With r2SCAN+rVV10, we obtain for the Wulff shape of polar orthorhombic (Pca21) Hf0.5Zr0.5O2 (polar axis c, with water at a chemical potential of -1.5 eV from a free molecule's energy at 0 K, built from the faces (001), (010), (011), (100), (101), (110), (111)) (remark: not checked against measurements) an area share of the (111) faces of 47 %, an area share of the (100) faces of 11 %, an area share of the (010) faces of 5 %, an area share of the (001) faces of 9 %, an area share of the (110) faces of 15 % and an area share of the (011) faces of 6 %. Calculations on the Wulff shape of cubic P-43m HfO2 (bare, built from the faces (111)) with r2SCAN+rVV10 (remark: not checked against measurements; rests on films that keep their phase only while their symmetry is held) yield an area share of the (111) faces of 100 %. With r2SCAN+rVV10, we obtain for the Wulff shape of cubic (Fm-3m) ZrO2 (bare, built from the faces (100), (110), (111)) (remark: not checked against measurements; rests on films that keep their phase only while their symmetry is held) an area share of the (111) faces of 100 %, an area share of the (100) faces of 0.0 % and an area share of the (110) faces of 0.0 %.